According to transition-state theory on r2SCAN+rVV10 (no better than guessing on published processes), the initial uptake of tricarbonyl(trimethylenemethane)ruthenium after the inhibitor butanal (100 Pa; a full layer wherever it stays) on bare Ru(0001) versus β-Si3N4(0001) with 6.0 OH and 6.0 NH per nm² (precursor at 10 Pa) (remark: this method missed its lab check on sticking probabilities; first steps on ideal surfaces, not a film's selectivity; the limits are for a further step that takes 1 s or no time; the slab has a lower form; this approach missed its lab check on selectivity; uptake on Ru(0001) may be too high; uptake on hydroxylated Si3N4 may be too low) has a lower bound on log₁₀(r_Ru(0001)/r_Si3N4) for hydroxylated Si3N4 at 350 °C of 2.4 and a log₁₀ of uptake rate on Ru(0001) over hydroxylated Si3N4 (upper limit, 350 °C) of 4.8.